Calculated properties

interstitial C inside the layer in free-standing monolayer 2H-MoS2 | dielectric-dependent range-separated hybrid r2SCAN (remark: the same atoms are lower as another defect; a charge is only barely stable; such values missed their lab check) | transition level above valence band (+2/+1): 0.64 eV | transition level below conduction band (+2/+1): 2.11 eV | transition level relative to the vacuum level (+2/+1): -6.01 eV | transition level above valence band (+1/0): 0.73 eV | transition level below conduction band (+1/0): 2.02 eV | transition level relative to the vacuum level (+1/0): -5.93 eV
interstitial O in amorphous In-Zn oxide (In:Zn = 2:1), at a site where it rests at charge 0 as a peroxide ion, with O bonded to Zn at 2.02 Å, In at 2.31 Å, and O bonded to In at 2.12 Å, Zn at 2.15 Å, Zn at 2.16 Å | r²SCAN (remark: a learned potential made the glass; not checked against measurements, and a related check on crystals missed; one site in one model) | transition level above valence band (0/-2): 0.42 eV
α-arsenic(III) selenide, N-for-Se substitution, 4e site, 2-fold As coordination, ⟨d⟩ = 2.41 Å | DD-RSH-CAM (remark: this method missed its lab check) | transition level above valence band (+1/-1): 0.67 eV | transition level below conduction band (+1/-1): 1.52 eV
silicon, substitutional Re, charge-state-specific ground-state geometry | DD-r2SCAN | transition level above valence band (+1/0): 0.03 eV | pressure coefficient of the transition level's height above the valence band (+1/0): -9 meV/GPa | pressure coefficient of the transition level's depth below the conduction band (+1/0): -8 meV/GPa [observed: Si (Fd-3m): defect level below the conduction band 0.35 eV (single crystal, for Re, donor, DLTS)]
rhombohedral yttrium oxyfluoride (R-3m), Ti at an interstitial site | DD-RSH-CAM (remark: a lower state may be missing; less sure for a partly filled d or f shell; the host's gap may be too wide; this method missed its lab check) | transition level above valence band (+4/+3): 3.18 eV | transition level below conduction band (+4/+3): 5.34 eV | transition level above valence band (+3/+2): 3.46 eV | transition level below conduction band (+3/+2): 5.07 eV | transition level above valence band (+2/+1): 6.86 eV | transition level below conduction band (+2/+1): 1.66 eV
monoclinic HfO2 (P21/c), interstitial Hf, net spin 1 μB at charge +1 and 0 μB at charge 0, in a metastable form at charge +1 | HSE06 | transition level above valence band (+1/0): 4.66 eV | transition level below conduction band (+1/0): 1.06 eV
beta-silicon nitride, Fe at an interstitial site, spin magnetic moments of 2 and 1 μB in charge states -2 and -3, respectively | HSE06 (remark: the same atoms are lower as another defect; may be a broken-symmetry spin state) | transition level above valence band (-2/-3): 5.66 eV | transition level below conduction band (-2/-3): 0.10 eV
freestanding TiS3 monolayer with one inner S atom replaced by N | dielectric-dependent range-separated hybrid r2SCAN (remark: such values missed their lab check) | transition level above valence band (+1/0): 0.20 eV | transition level below conduction band (+1/0): 1.31 eV | transition level relative to the vacuum level (+1/0): -5.83 eV | transition level above valence band (0/-1): 0.90 eV | transition level below conduction band (0/-1): 0.61 eV | transition level relative to the vacuum level (0/-1): -5.13 eV
Fe_Mo in free-standing monolayer 2H-MoSe2 | dielectric-dependent range-separated hybrid r2SCAN (remark: such values missed their lab check) | transition level above valence band (0/-1): 1.47 eV | transition level below conduction band (0/-1): 0.96 eV | transition level relative to the vacuum level (0/-1): -4.51 eV
diamond-cubic Ge (Fd-3m), O on Ge's site, net spin 0 μB at charge 0 and 1 μB at charge -1 | r²SCAN (remark: it has rearranged away from the named sites; depends on the cell's size; this method missed its lab check) | transition level above valence band (0/-1): 0.15 eV | transition level below conduction band (0/-1): 0.30 eV [observed: Ge (Fd-3m): defect level above the valence band 0.3 eV (for O, acceptor (0/-), substitutional)]
ordered Hf0.5Zr0.5O2 (P-1), H at an interstitial site, ordered phase of the alloy | r2SCAN with HSE06 band edges (remark: a lower state may be missing; the host's gap may be too narrow) | transition level above valence band (+1/-1): 3.90 eV | transition level below conduction band (+1/-1): 1.48 eV
IGZO (P2/m), Li-for-Zn substitution, cation-ordered cell, M = 2 μB at charge +1, M = 1 μB at charge 0 | HSE06 | transition level above valence band (+1/0): 0.22 eV | transition level below conduction band (+1/0): 2.80 eV
cubic scandium(III) oxide (Ia-3), C-for-O substitution | r2SCAN with HSE06 band edges (remark: the host's gap may be too narrow) | transition level above valence band (+2/+1): 2.87 eV | transition level below conduction band (+2/+1): 2.83 eV | transition level above valence band (-1/-2): 3.81 eV | transition level below conduction band (-1/-2): 1.89 eV
α-Al2O3 (R-3c), vanadium (V, which isn't a vacancy) on Al's site | HSE06 (remark: less sure for a partly filled d or f shell; the host's gap may be too narrow; this method missed its lab check) | transition level above valence band (+2/+1): 1.36 eV | transition level below conduction band (+2/+1): 6.75 eV | transition level above valence band (+1/0): 2.67 eV | transition level below conduction band (+1/0): 5.44 eV | transition level above valence band (0/-1): 5.09 eV | transition level below conduction band (0/-1): 3.02 eV
a vacancy of W beside a vacancy of Se in free-standing monolayer 2H-WSe2 | dielectric-dependent range-separated hybrid r2SCAN (remark: such values missed their lab check) | transition level above valence band (-1/-2): 2.29 eV | transition level below conduction band (-1/-2): 0.28 eV | transition level relative to the vacuum level (-1/-2): -3.47 eV
wurtzite GaN (P63mc), interstitial Pd | G0W0 from r2SCAN + r2SCAN relaxation energies (remark: a lower state may be missing; less sure for a partly filled d or f shell; the host's gap may be too narrow; not converged with the cell's size; not checked against measurements) | transition level above valence band (+1/0): 1.24 eV
a vacancy of Se beside a vacancy of Se across the layer in free-standing monolayer GeSe (puckered) | rev-vdW-DF2 (remark: an unsure charge correction; its spin or shape changed in this method; such values missed their lab check) | transition level above valence band (+2/+1): -0.70 eV | transition level below conduction band (+2/+1): 1.88 eV | transition level relative to the vacuum level (+2/+1): -5.41 eV
disilicon dinitride oxide (Cmc21), Ag at an interstitial site | DD-RSH-CAM (remark: a lower state may be missing; the carriers may be the host's own; less sure for a partly filled d or f shell; a charge may not be stable; the host's gap may be too wide; this method missed its lab check) | transition level above valence band (+1/0): 6.15 eV | transition level below conduction band (+1/0): 1.96 eV | transition level above valence band (0/-1): 6.39 eV | transition level below conduction band (0/-1): 1.71 eV
diamond (carbon), substitutional B next to substitutional Mg, charge-state-specific ground-state geometry | HSE06 | transition level above valence band (0/-1): 2.13 eV | pressure coefficient of the transition level's height above the valence band (0/-1): 3 meV/GPa | pressure coefficient of the transition level's depth below the conduction band (0/-1): 3 meV/GPa
Al on Hf's site in free-standing monolayer 1T-HfS2 | HSE06 (remark: such values missed their lab check) | transition level above valence band (+1/-1): 0.44 eV | transition level below conduction band (+1/-1): 1.74 eV | transition level relative to the vacuum level (+1/-1): -6.61 eV
monoclinic zirconium oxide (P21/c), Re-for-Zr substitution, total magnetic moment 2 μB for q = -1 and 1 μB for q = -2, metastable configuration at q = -1 | HSE06 (remark: one charge is never the lowest (negative U); the spin is unsure) | transition level above valence band (-1/-2): 4.79 eV | transition level below conduction band (-1/-2): 0.50 eV
one extra Bi atom in 7% F fluorosilicate glass (SiOF), mean of per-cell minimum-energy sites | PBEsol on r2SCAN geometries (remark: not checked against measurements; the glass is a bond-switching model) | transition level above valence band (+2/+1): 1.66 eV | transition level above valence band (+1/0): 3.00 eV | transition level above valence band (0/-1): 4.98 eV
a-InGaZnO (In:Ga:Zn = 5:1:3) with one O atom replaced by N, averaged over sites | r²SCAN (remark: a learned potential made the glass; not checked against measurements, and a related check on crystals missed) | transition level above valence band (+1/-1): 0.63 eV
hexagonal molybdenum ditelluride, As-for-Mo substitution | r2SCAN+rVV10 with HSE06 band edges (remark: this method missed its lab check) | transition level above valence band (+1/0): 0.29 eV | transition level below conduction band (+1/0): 0.90 eV | transition level above valence band (0/-1): 0.67 eV | transition level below conduction band (0/-1): 0.52 eV